First-principles data

[HSE06] 4H-SiC in P63mc, vacancy of Si next to interstitial H, 4H polytype, charge -1, spin 1, on the hexagonal site of Si, about C3v symmetry, nucleus: C with 1 H at 1.10 Å and 3 Si at 1.86 Å, 3.31 Å from the atom with the most spin: smallest-magnitude principal component of the carbon-13 HFC tensor = -5.74 MHz, principal ¹³C hyperfine coupling constant of intermediate magnitude = -5.74 MHz, ¹³C hyperfine principal value Azz (largest in magnitude) = -6.05 MHz, core-polarization contribution to the ¹³C isotropic hyperfine coupling constant = -0.50 MHz
[HSE06] C in Fd-3m, O on C's site next to a vacancy of C, charge -2, spin 1, about Cs symmetry, nucleus: C with 3 C at 1.49 to 1.50 Å, with the most spin: smallest-magnitude principal component of the carbon-13 HFC tensor = 110 MHz, principal ¹³C hyperfine coupling constant of intermediate magnitude = 110 MHz, ¹³C hyperfine principal value Azz (largest in magnitude) = 199 MHz, core-polarization contribution to the ¹³C isotropic hyperfine coupling constant = -33.3 MHz